A Nb_Zn center in indium gallium zinc oxide (#160) (modeled as ordered, charge state q = +3) was studied in DFT-r2SCAN, where its off-center displacement of Nb equals 0.02 Å.

A Nb_Si center in silicon (-1 charge state with 2 unpaired e⁻) was studied in DFT-r2SCAN, where its off-center displacement of Nb equals 0.00 Å.